Simulation summary

r²SCAN+rVV10 with HSE06 band edges run on Mg3CdTe4 (P-43m), interstitial Pt, an ordered alloy, with chemical potentials relative to the elements of 0 eV for Pt (remark: a lower state may be missing; the defect may not keep this charge in a larger cell; an unsure finite-size correction; not checked against measurements) finished: ΔEf(q = +3) with the Fermi energy at the VBM = 1.06 eV
r²SCAN+rVV10 run on hydroxylated monoclinic HfO2(-111), with 2.3 terminal OH and 2.3 bridging OH per nm², Al atom (in C3H8AlO2; bonded to 2 O, and to 2 O of the surface) of the adsorbed product of the step O-AlMe(OiPr)* + H2O → O-Al(OH)(OiPr)* + CH4 (earlier: AlMe2(OiPr) monomer binds at O-H and loses Me as CH4), coverage 0.76 per nm² (remark: the product may have lower forms) finished: minimum Al–O bond length = 1.70 angstrom, Al-O bond length (max) = 1.79 angstrom, smallest r(Al–O) to a substrate atom = 1.73 angstrom, longest Al–O bond length to the surface = 1.81 angstrom, vertical distance above the highest heavy atom of the adsorbate-free surface = 0.7 angstrom